{"formula": "pristine W(110)", "case": "reaction IiPr → C9H15N2* + H* (by C-H scission; IiPr = 1,3-diisopropylimidazol-2-ylidene), slab cell with a surface area of 1.13 nm²", "xc": "r2SCAN+rVV10", "remark": "not checked against measurements", "adsorbed-product state energy with respect to the isolated reactants [eV]": -4.52}
{"formula": "polar orthorhombic ZrO2 (space group 29) with a cation-site Ti fraction of 9.38%", "case": "cell relaxed to zero stress, single Zr29Ti3O64 SQS, all units switched together through Pbcm, oxygen penetrating the cation planes", "xc": "r2SCAN+rVV10", "remark": "not checked against measurements", "energy barrier to polarisation reversal, ΔEb [meV per formula unit]": 114.9, "ΔE between final and initial polarization states, E_final − E_initial, with dopants kept on their original sites [meV per formula unit]": 0.4, "spontaneous polarisation along c, taken as half the switched charge [μC cm⁻²]": 72.3}
{"formula": "methylated silica glass (SiCOH) with three Si atoms for every two methyl groups (simulation cell Si27C18O45H54)", "case": "one HCl molecule, lowest-energy interstitial site of one cell, centre 3.13 Å from the nearest pristine host atom, shortest contact with the host H···O 1.93 Å", "xc": "rev-vdW-DF2 on r2SCAN+rVV10 geometries", "remark": "not checked against measurements; the glass is a bond-switching model", "energy of solution from the gas phase (negative if energetically favourable) [eV]": -0.41}
{"formula": "the gas-phase dissociation Ga(allyl)Me → Ga(allyl) + CH3", "xc": "B2GP-PLYP-D3(BJ)//ωB97X-D3(BJ)", "remark": "not checked against measurements", "bond dissociation energy at 0 K [eV]": 1.15}
{"formula": "HfO2 + 3.12 at.% Ni (cation basis), orthorhombic Pbca, antipolar, with 1.56% of O sites empty to balance the dopant charge", "case": "stress-free, Hf31NiO63 SQS supercell, one configuration", "xc": "LDA", "remark": "not checked against measurements", "theoretical band gap Eg (counting any defect levels) [eV]": 0.79}
{"formula": "a-InGaZnO (In:Ga:Zn = 4:2:3)", "case": "O atom (bonded to 2 In and 2 Zn; 3.37 Å from the defect) at an O vacancy (charge +2; the missing O was bonded to 1 Ga and 2 Zn; nearest metals Zn at 2.0 Å, Ga at 2.1 Å, Zn at 2.3 Å, In at 3.5 Å and Ga at 3.6 Å)", "xc": "HSE06 on r2SCAN geometries", "remark": "such values missed their lab check; a learned potential made the glass", "¹⁷O quadrupolar coupling constant C_Q [MHz]": -2.31}
{"formula": "a free-standing (111) film of 5 cation layers cut from polar orthorhombic (Pca21) Hf0.5Zr0.5O2", "case": "polar axis c, Hf and Zr in alternate planes, with 2 × (F⁻ added on the positive face and O replaced by F on the negative face) per 45 Å² cell", "xc": "one-shot HSE06 on r2SCAN+rVV10 orbitals and geometries", "remark": "not checked against measurements", "ΔE_bulk of the parent phase relative to the m-phase (P21/c) [meV per cation]": 66.1}
{"formula": "amorphous SiO2 with an OH coverage of 4.1 nm⁻²", "case": "etch step (*O)SiF3 + HF(g) → *OH + SiF4(g) (HF breaking the last Si-O back bond; once the site has reacted with 2 HF), site with one Si atom initially bonded to three F (1.56, 1.57, 1.57 Å) and one O (1.60 Å), 1.45 nm² surface cell", "xc": "transition-state theory on rev-vdW-DF2//r2SCAN+rVV10", "remark": "r2SCAN+rVV10 missed its lab check on barriers; a lower path may exist; one patch of a glass that a learned potential made; one site of one small amorphous model; the surface is metastable, as it has a lower form", "log10(rate/s⁻¹) per free site, from the gas at 1 Torr and 25 °C": -9.4, "log10(rate/s⁻¹) per free site, from the gas at 1 Torr and 250 °C": -4.4, "log10(rate/s⁻¹) per free site, from the gas at 1 Torr and 600 °C": -1.7, "log10 of the unimolecular rate constant in s⁻¹ at 25 °C, adsorbed state to transition state": -7.0, "log10 of the unimolecular rate constant in s⁻¹ at 250 °C, adsorbed state to transition state": 1.3, "log10 of the unimolecular rate constant in s⁻¹ at 600 °C, adsorbed state to transition state": 5.7}